Cd2Zn3S3Te2 in R3m, rhombohedral by DFT-r2SCAN (remark: without LO-TO splitting) -> highest optical phonon frequency at Γ 327 1/cm